Li16TaNbP8O (R3, no. 146), (0001) biaxial strain, ε = +0.5%
functional: PBEsol
E_strain: 0.119 meV per atom
average of the two in-plane principal stresses (tension taken as positive): 0.426 GPa